DFT results

Within DD-r²SCAN, the Al$_{\mathrm{Si}}$–Sc$_{\mathrm{Si}}$ complex in 4H-SiC in P6$_{3}$mc (charge-state-specific ground-state geometry) (remark: not checked against measurements) is found to have a lowest principal elastic dipole moment at charge -1 and E$_{F}$ = E$_{v}$ (positive sign: defect expands the lattice) of 15.4 eV, an intermediate principal double-force moment of the defect (elastic dipole, positive = expansive), charge -1, Fermi level at the top of the valence band of 20.2 eV and a maximum principal elastic dipole, charge -1, E$_{F}$ − E$_{VBM}$ = 0 (positive for expansion) of 20.9 eV. The Si$_{\mathrm{Y}}$–Zr$_{\mathrm{Y}}$ complex in cubic Y$_{2}$O$_{3}$ in Ia$\bar{3}$ (charge-state-specific ground-state geometry) was studied in HSE06 (remark: the supercell may bias an open shell's anisotropy; not checked against measurements), where its lowest principal elastic dipole moment at charge -1 and E$_{F}$ = E$_{v}$ (positive sign: defect expands the lattice) equals -8.5 eV, its intermediate principal double-force moment of the defect (elastic dipole, positive = expansive), charge -1, Fermi level at the top of the valence band equals 3.0 eV and its maximum principal elastic dipole, charge -1, E$_{F}$ − E$_{VBM}$ = 0 (positive for expansion) equals 5.1 eV. Within HSE06, the Al$_{\mathrm{Si}}$–Al$_{\mathrm{Si}}$ complex in hafnon (HfSiO$_{4}$) (charge-state-specific ground-state geometry) (remark: not checked against measurements) is found to have a lowest eigenvalue of the elastic dipole tensor in charge state 0 (positive for lattice expansion) of 5.8 eV, an intermediate principal elastic dipole component, charge 0 (sign convention: positive = expansive) of 11.8 eV and an elastic dipole tensor, max. principal value (q = 0, > 0 for expansion) of 24.6 eV. Within DD-r²SCAN, the Zn$_{\mathrm{Al}}$–Zr$_{\mathrm{Al}}$ complex in AlN (charge-state-specific ground-state geometry) (remark: not checked against measurements) is found to have a lowest eigenvalue of the elastic dipole tensor in charge state 0 (positive for lattice expansion) of 12.2 eV, an intermediate principal elastic dipole component, charge 0 (sign convention: positive = expansive) of 18.6 eV and an elastic dipole tensor, max. principal value (q = 0, > 0 for expansion) of 19.3 eV. The Sc$_{\mathrm{Hf}}$–Li$_{\mathrm{i}}$ complex in monoclinic HfO$_{2}$ in P2$_{1}$/c (charge-state-specific ground-state geometry) was studied in HSE06 (remark: the supercell may bias an open shell's anisotropy; not checked against measurements), where its lowest principal elastic dipole moment at charge +1 and E$_{F}$ = E$_{v}$ (positive sign: defect expands the lattice) equals -3.1 eV, its intermediate principal double-force moment of the defect (elastic dipole, positive = expansive), charge +1, Fermi level at the top of the valence band equals 1.0 eV and its maximum principal elastic dipole, charge +1, E$_{F}$ − E$_{VBM}$ = 0 (positive for expansion) equals 8.7 eV. The S$_{\mathrm{P}}$–Zn$_{\mathrm{Ga}}$ complex in GaP (charge-state-specific ground-state geometry) was studied in DD-r²SCAN (remark: not checked against measurements), where its lowest eigenvalue of the elastic dipole tensor in charge state 0 (positive for lattice expansion) equals -0.2 eV, its intermediate principal elastic dipole component, charge 0 (sign convention: positive = expansive) equals 0.1 eV and its elastic dipole tensor, max. principal value (q = 0, > 0 for expansion) equals 0.1 eV. Within HSE06, the F$_{\mathrm{N}}$–Sc$_{\mathrm{Ga}}$ complex in GaN (charge-state-specific ground-state geometry) (remark: not checked against measurements) is found to have a lowest eigenvalue of the elastic dipole tensor in charge state 0 (positive for lattice expansion) of 9.3 eV, an intermediate principal elastic dipole component, charge 0 (sign convention: positive = expansive) of 11.1 eV and an elastic dipole tensor, max. principal value (q = 0, > 0 for expansion) of 15.9 eV.